defect complex of an oxygen vacancy and an added nitrogen atom near the a-SiO2/a-InGaZnO4 heterointerface, 1.3 Å into the a-InGaZnO4 from interface 1 | HSE (remark: one site in one model; a metastable level; the glass itself may hold the carrier; the passivant doesn't stay bonded at the defect; includes a wider rearrangement of the stack; this method missed its lab check) | defect level (+3/+2) above EV of a-InGaZnO4: 1.83 eV
Al on Ga's site near the interface of amorphous Al2O3 on amorphous InGaZnO4, 2.2 Å into the amorphous InGaZnO4 from interface 1 | r²SCAN (remark: one site in one model; a metastable level in HSE06; includes a wider rearrangement of the stack; the same calculation in HSE06 missed its lab check) | defect level (+2/+1) above EV of a-InGaZnO4: 0.86 eV | defect level (+1/0) above EV of a-InGaZnO4: 0.03 eV